Computed values

Within DFT (LDA), MgAgTe2 (space group Amm2) is found to have a V/N of 24.5 Å^3/atom.